Computed values

the aqueous cleavage of the Si-O bond of Si(OH)3-OH by HF with acetic acid, 3 further explicit waters, etchant at 1 mol/L, its parts already together, associative path; LC-ωPBE-D3(BJ)/SMD//B3LYP-D4 (remark: this method missed its lab check; the change with temperature is unreliable); log10 of the per-bond transition state theory rate in s⁻¹ at 80 °C with 1 M preformed etchant complex: 3.7
acid-assisted Si–Cl hydrolysis of SiH3-Cl in water (acid: H3O⁺), 3 further explicit waters, etchant at 1 mol/L, associative path; PBE0-D3(BJ)/SMD//B3LYP-D4 (remark: this method missed its lab check; the change with temperature is unreliable; probably too high, as the hydronium must stay beside the bond); log10(k_Eyring/s⁻¹) per bond at 80 °C with 1 mol/L etchant: 2.5; log10(k_Eyring/s⁻¹) per bond at 160 °C with 1 mol/L etchant: 2.7
Si–C scission (cluster: Si(CH3)3-CH3, model for: low-k OSG, etchant: aq. OH⁻), 3 further explicit waters, etchant at 1 mol/L, direct path with no adduct; LC-ωPBE-D3(BJ)/SMD//B3LYP-D4 (remark: this method missed its lab check; the change with temperature is unreliable; B3LYP-D4 and ωB97M-V disagree, so the saddle may be misplaced); log10(k_Eyring/s⁻¹) per bond at 80 °C with 1 mol/L etchant: -17.0
Si-N cleavage reaction in the SiN_x wet etch by aqueous HCl (model cluster Si(NH2)2F-NHSiH3), 3 further explicit waters, etchant at 1 mol/L, its parts already together, associative path; PBE0-D3(BJ)/SMD//B3LYP-D4 (remark: this method missed its lab check; the change with temperature is unreliable; probably overstates the barrier, as another protonated group would leave first; ωB97M-V's Si-N barriers are far below those from measured etch rates); log10 of the per-bond transition state theory rate in s⁻¹ at 80 °C with 1 M preformed etchant complex: -3.8
aqueous cleavage of the Zn-O bond of Zn(OH)(H2O)2-OIn(OH)2(H2O) (a cluster model of an oxide of In, Ga, Zn or Sn, such as IGZO or ITO) by acid hydrolysis with H3O⁺, 3 further explicit waters, etchant at 1 mol/L, hydrolysis; PBE0-D3(BJ)/SMD//B3LYP-D4 (remark: this method missed its lab check; the change with temperature is unreliable; the metal has fewer neighbors than in many solids, so may react far more easily than its film; the metal may hold too few waters; ωB97M-V's barriers on metals are below measured ones; forms with a further bridge, which can be much lower, were left out); log10(k_Eyring/s⁻¹) per bond at 80 °C with 1 mol/L etchant: 8.7; log10(k_Eyring/s⁻¹) per bond at 160 °C with 1 mol/L etchant: 9.3
hydrolytic Si–N scission by the acid H3O⁺(aq) in a Si(NH2)3-NHSiH3 cluster representing silicon nitride, 3 further explicit waters, etchant at 1 mol/L, associative path; r2SCAN-D4/SMD//B3LYP-D4 (remark: this method missed its lab check; the change with temperature is unreliable; probably overstates the barrier, as another protonated group would leave first; another path, with a much lower barrier, may be taken instead; ωB97M-V's Si-N barriers are far below those from measured etch rates); log10(k_Eyring/s⁻¹) per bond at 80 °C with 1 mol/L etchant: 4.8; log10(k_Eyring/s⁻¹) per bond at 160 °C with 1 mol/L etchant: 6.3
the aqueous cleavage of the Ta-O bond of TaO(OH)2-OTaO(OH)2 (a cluster model of Ta2O5) by Cl⁻, 3 further explicit waters, etchant at 1 mol/L, a path on which the metal first binds the new group; ωB97M-V/C-PCM//B3LYP-D4 (remark: this method missed its lab check; the change with temperature is unreliable; the metal has fewer neighbors than in many solids, so may react far more easily than its film; the metal may hold too few waters; ωB97M-V's barriers on metals are below measured ones; forms with a further bridge, which can be much lower, were left out); log10(k_Eyring/s⁻¹) per bond at 80 °C with 1 mol/L etchant: 1.5
Si-C bond breaking by acid hydrolysis (H3O⁺, aqueous) in the Si(CH3)3-CH3 cluster model of a low-dielectric-constant organosilicate, 3 further explicit waters, etchant at 1 mol/L, dissociative path; ωB97M-V/C-PCM//B3LYP-D4 (remark: this method missed its lab check; the change with temperature is unreliable; probably too high, as the hydronium must stay beside the bond); log10(k_Eyring/s⁻¹) per bond at 80 °C with 1 mol/L etchant: -12.0; log10(k_Eyring/s⁻¹) per bond at 160 °C with 1 mol/L etchant: -8.9